## hexagonal niobium diboride, (10-10) plane strained biaxially by -0.8%
DFT-HSE06 results
cell volume per atom: 9.0 Å³ per atom